Simulation summary

r²SCAN gives orthorhombic Sc2PbS4 (Pnma) a hole effective mass (harmonic mean over directions) of 0.618 mₑ.
GGA-PBE predicts that orthorhombic scandium orthoniobate (Cmmm) (-1.5% uniaxial strain along [010]) has a total energy per atom referenced to zero strain of 2.402 meV per atom and a stress along the uniaxial loading direction (positive for tension) of -4.107 GPa.
SevenNet-0 (machine-learned potential) predicts that tetragonal CdTiO2S (P4/mmm) has a polycrystalline shear modulus in the Voigt-Reuss-Hill approximation of 73.97 GPa, a Young's modulus (Voigt–Reuss–Hill average) of 189.9 GPa, a C11 of 394.4 GPa, a C12 of 110.3 GPa, a C13 of 53.03 GPa and a C33 of 192.5 GPa.
GGA-PBEsol predicts that monoclinic CoNi3Si4 (Pm) (+3% biaxial strain in the (100) plane) has a volume per atom of 12.1 A^3/atom.
r²SCAN gives a two-dimensional crystal of aluminum chloride oxide a calculated Eg^dir of 7.143 eV.
GGA-PBEsol predicts that orthorhombic CoNi3Si8 (Cmmm) (+0.5% biaxial strain in the (001) plane) has a mean density of states in a window of roughly ±0.4 eV centred on EF of 0.201 states/eV per atom, a total energy per atom referenced to zero strain of 0.633 meV per atom and a mean in-plane stress (negative in compression) of 1.588 GPa.
r²SCAN gives C40 vanadium disilicide a calculated density of 4.741 g/cm³, a mean NN distance of 2.472 angstrom, a unit cell dimension a of 4.534 angstrom, a c lattice constant of 6.322 angstrom and an average V-site bond length (10 nearest neighbors) of 2.566 angstrom. As measured, it has a density of 4.71 g/cm³ (C40, calculated from X-ray cell) and a = 4.571, c = 6.372 Å.
HSE06@PBE predicts that monoclinic Hf3Zr2S10 (C2/m) has a calculated band-gap energy of 1.66 eV.
GGA-PBEsol gives WMo (Pmm2) (+2.4% uniaxial strain along [010], other dimensions held) a mean NN distance of 2.720 angstrom, a smallest first-neighbour distance of tungsten of 2.719 angstrom and a largest W–ligand distance in the first coordination shell of 2.768 angstrom.
WC gives rhombohedral ZnPbPAs (R3m) a mean density of states in a window of roughly ±0.2 eV centred on EF of 0.188 states/eV per atom and a Fermi-surface average of vF of 4.769 10⁵ m/s.
B3LYP predicts that Na2NiO2 (Immm) (+3% uniaxial strain along [100], other dimensions held) has a calculated band-gap energy of 3.62 eV.
GGA-PBE gives orthorhombic ScNbSn4 (F222) (+3% biaxial strain in the (010) plane, other dimensions held) a mean density of states in a window of roughly ±0.2 eV centred on EF of 0.523 states/eV per atom, a total energy per atom referenced to zero strain of 27.49 meV per atom and a mean in-plane stress (negative in compression) of 6.105 GPa.